First-principles data

ScCu2InO4 [P-3m1]
functional: HSE06 hybrid DFT
theoretical lowest direct band-gap energy E_dir: 3.089 eV

GeZrO4 [P21/m]
functional: DFT-LDA
theoretical lowest direct band-gap energy E_dir: 3.698 eV

Al4As3P [R3m]
functional: GFN1-xTB (tight binding)
G_H: 30.14 GPa
isotropic Young's modulus in the Voigt–Reuss–Hill (VRH) scheme: 78.75 GPa
C11: 115.8 GPa
C12: 47.81 GPa
C13: 39.86 GPa
C33: 123.8 GPa

cubic BaTiO3 [Pm-3m], -1% uniaxial strain along [001]
functional: GGA-PBE
calculated density: 5.955 g/cm³
average nearest-neighbour interatomic distance: 2.173 Å
minimum distance from O to its nearest neighbors: 1.993 Å
maximum first-shell bond length around oxygen: 2.019 Å
mean ε_trans: 0.287 %
experiment: unstrained BaTiO3 (cubic perovskite, Pm-3m): density 6 g/cm³